Calculated properties

cubic YScRhNi (F-43m), Ti_{Sc} defect, 1 out of 8 / DFT-HSE06 / ΔE_sub: 0.89 eV
InGeO3 (P-31m), As substituting for Ge, 1 in 6 / DFT (LDA) (remark: doubtful: it includes the strain energy of another functional's geometry) / ΔE_sub: 2.27 eV